Compound  Space group  Method  Result
orthorhombic-I HfO₂  -  r2SCAN  longest Hf–neighbour distance in the first coordination sphere 2.201 angstrom
monoclinic Ga₂HfF₈  C2/m  PET-MAD-S 1.6 (machine-learned potential)  atomic volume 13.9 Å3/atom